crystal  symmetry  theory  calculated VBM–CBM gap [eV]
Y2Zr2PbSb  Imma  optB88-vdW  0.00
KLuO2  P6_3/mmc, no. 194  WC  3.60
Ca3PBr3  Pm-3m, no. 221  HSE06  2.50
ordered CuGa0.5Al0.5S1.5Se0.5  P1, no. 1  PBEsol  1.03